Simulation summary

MgMnAu2 in P4/mmm, (110) surface, 11.3 Å film
functional: BLYP
DOS near EF (about ±0.2 eV): 0.452 states/eV per atom
spin polarisation in the vicinity of the Fermi level: -39.84 %
largest on-site spin moment: 4.080 μB

ZrRh26 in Fm-3m
functional: HISS
DOS near EF (about ±0.4 eV): 0.815 states/eV per atom

SrRhGe3 in I4mm
functional: LDA
DOS near EF (about ±0.2 eV): 0.362 states/eV per atom

trigonal Al2TaTi5C4 in P-3m1, neutral missing titanium atom (site 3 of 3), 48-atom supercell, elemental reference states
functional: r2SCAN+SOC
remark: doubtful: it includes the strain energy of another functional's geometry
energy of formation: 7.68 eV